First-principles data

According to r2SCAN+rVV10, the band of the N-N stretch of NH2 bonded to Hf and N (mixed with the wag of NH2 bonded to Hf and N; one mode per cell) at the reacting site after the step O-HfCl3* + N2H4 → O-HfCl2(NHNH2)* + HCl (earlier: HfCl4 binds at O-H and loses Cl as HCl) on α-cristobalite SiO$_2$(101) with a single-silanol density of 4.9 nm⁻² (slab model with a cell area of 1.6 nm²) (remark: the product may have lower forms) has a d$_{avg}$ of the bonds involved in the stretching mode of 1.446 angstrom, a Cartesian IFC between the bonded atoms in the bond direction of 19.5 eV/Å² and a relative contribution of the named vibration to the band of 50 %.

At the rev-vdW-DF2 level, the band of the antisymmetric C-H stretch of CH3 bonded to N (the lower in wavenumber of 2 such; 2 modes per cell) at the reacting site after the step N-H* + Hf(NEtMe)4 → N-Hf(NEtMe)3* + HNEtMe on (0001) surface of β-Si$_3$N$_4$ bearing 6.0 NH$_2$ and 6.0 NH per square nanometer (slab model with a cell area of 1.5 nm²) (remark: the product may have lower forms) shows a d$_{avg}$ of the bonds involved in the stretching mode of 1.111 angstrom.

According to r2SCAN+rVV10, the band of the N-C stretch of CH2 bonded to C and N (mixed with the N-C stretch of CH3 bonded to N; skeletal bend at Hf bonded to three N and Si; 3 modes per cell) at the reacting site after the step Si-H* + Hf(NEtMe)4 → Si-Hf(NEtMe)3* + HNEtMe on H–Si(111) (one Si–H bond per surface Si) (slab model with a cell area of 1.2 nm²) (remark: the product may have lower forms) has a d$_{avg}$ of the bonds involved in the stretching mode of 1.454 angstrom, a Cartesian IFC between the bonded atoms in the bond direction of 18.9 eV/Å² and a relative contribution of the named vibration to the band of 25 %.

According to r2SCAN+rVV10, the band of the Ge-Cl stretch of Cl bonded to Ge (mixed with the motion of the slab's own bonds; 9 modes per cell) on Cl–Ge(111) (one Ge–Cl bond per surface Ge) (slab model with a cell area of 1.2 nm²) has a d$_{avg}$ of the bonds involved in the stretching mode of 2.156 angstrom and a Cartesian IFC between the bonded atoms in the bond direction of 13.4 eV/Å².

At the rev-vdW-DF2 level, the band of the O-H stretch of weakly hydrogen-bonded OH bonded to Hf (one mode per cell) at the reacting site before the step (O)2HfCl2* + H2O → (O)2HfCl(OH)* + HCl (earlier: HfCl4 binds at O-H and loses Cl as HCl, then the grafted group loses Cl as HCl to another O-H) on hydroxylated (-111)-oriented monoclinic HfO$_2$ surface with 2.3 × 10¹⁴ terminal and 2.3 × 10¹⁴ bridging OH per cm² (slab model with a cell area of 1.3 nm²) shows a d$_{avg}$ of the bonds involved in the stretching mode of 0.976 angstrom.